HSE12s run on Ba3Mg4Zn4 (I-42m), neutral Mg-on-Zn antisite, 33-atom cell finished: near-Fermi-level density of states (DOS, window half-width ≈ 0.4 eV) = 0.713 states/eV per atom
DFT (PBEsol) run on Ni3C (trinickel carbide) (#167) finished: near-Fermi-level density of states (DOS, window half-width ≈ 0.4 eV) = 0.621 states/eV per atom
r²SCAN+rVV10 run on Sn5In2Ir5 (#107) (remark: doubtful: the average over energy may be far from the value at the Fermi level itself, and can even change the other way) finished: near-Fermi-level density of states (DOS, window half-width ≈ 0.4 eV) = 0.377 states/eV per atom
r²SCAN+SOC run on Rh4ZrY3 (#123), Vac_Y^{×} defect (14-fold site), 32-atom cell finished: near-Fermi-level density of states (DOS, window half-width ≈ 0.4 eV) = 0.498 states/eV per atom